Simulation summary

[rev-vdW-DF2] one Nb_N substitutional defect at 4.3 Å depth under the TiN(100) surface, Nb relaxes off the site: z(Nb) − z(top atoms of clean surface) = -4.69 angstrom, distance of Nb from the ideal lattice position = 0.96 angstrom, nearest Nb–N separation = 2.21 angstrom, nearest Nb–Ti separation = 2.22 angstrom, net Bader charge of Nb = 0.01 e, maximum atomic displacement d_max in the host = 0.57 angstrom